CdGa2Se2S2 [C2, monoclinic]
functional: r2SCAN+rVV10
density ρ: 4.70 g/cm3
energy relative to competing phases: 3 meV/atom
E_coh: 3.49 eV/atom

ZrBi2 [Pnnm, orthorhombic]
functional: r²SCAN
net magnetic moment μ: 0.00 μ_B/atom